First-principles data

Formula; Symmetry; System; Theory; Remark; Ordinary Hall coefficient for B ∥ a and ω_cτ ≪ 1 at 295 K (R_H < 0 for electrons) [×10⁻¹⁰ m³/C]; Ordinary low-field Hall coefficient R_H for B ∥ b at 295 K (negative for electrons) [×10⁻¹⁰ m³/C]; Ordinary part of the weak-field Hall coefficient at 295 K for H//c (R_H < 0 if electron-like) [×10⁻¹⁰ m³/C]; Ordinary Hall effect (OHE) coefficient averaged over orientations at 295 K (weak field, negative for electrons) [×10⁻¹⁰ m³/C]
SrAu3Al2; Pnma; r2SCAN structure, axes b < c < a; r2SCAN + Boltzmann transport with a constant mean free path; "this method missed its lab check; a component's sign depends on the scattering that is assumed; the bands' parts of the mean Hall coefficient nearly cancel, so unequal scattering could change even its sign"; -1.21; -5.58; -5.51; -4.10